Computed values

Task: estimate the r2SCAN on HSE06 geometries result for the Mg-C pair (Mg$_\text{Si}$–C$_\text{i}$) in 4H-silicon carbide [#186] (4H polytype, charge +1, spin 1/2, on the quasi-cubic site of Si, about Cs symmetry, nucleus: Si with 4 C at 1.88 to 1.91 Å, 2.39 Å from the atom with the most spin) (remark: the isotropic part lacks core polarization).
Answer: ²⁹Si a$_{iso}$ -60.0 MHz and anisotropic part b of the silicon-29 hyperfine interaction (where A∥ = a + 2b) -4.15 MHz